When a substrate-free layer, 1.13 nm thick, parallel to the (112) plane of tetragonal niobium arsenide (NbAs) (space group I4₁md, #109) (asymmetric slab of 10 atomic layers, ordered Cl adlayer (3.2 atoms/nm²) on the Nb-terminated top surface) is calculated with r2SCAN (remark: magnetic here, unlike the bulk, perhaps spuriously), the optimized spacing between layers 1 and 2, counted from the top surface is 0.133 angstrom, the optimized spacing between layers 2 and 3, counted from the top surface is 1.981 angstrom and the optimized spacing between layers 3 and 4, counted from the top surface is 0.429 angstrom.
When a substrate-free layer, 1.87 nm thick, parallel to the (011̄1) plane of trigonal ditantalum nitride (Ta₂N) (space group P3̄m1, #164) (24 atomic layers, Ta termination top and bottom, bulk-truncated d12(Ta–N) = 0.18 Å) is calculated with r2SCAN, the relaxed interlayer distance between layers 1 and 2 from the top (negative because their order is reversed) is -0.117 angstrom, the optimized spacing between layers 2 and 3, counted from the top surface is 0.355 angstrom and the optimized spacing between layers 3 and 4, counted from the top surface is 1.975 angstrom.
We ran r2SCAN on a substrate-free layer, 0.42 nm thick, parallel to the (111) plane of cubic osmium monosilicide (OsSi) (space group Pm3̄m, #221) (5 atomic layers, symmetric Si termination) and found that its optimized spacing between layers 1 and 2, counted from the top surface is 0.794 angstrom, its optimized spacing between layers 2 and 3, counted from the top surface is 0.813 angstrom and its optimized spacing between layers 3 and 4, counted from the top surface is 0.813 angstrom.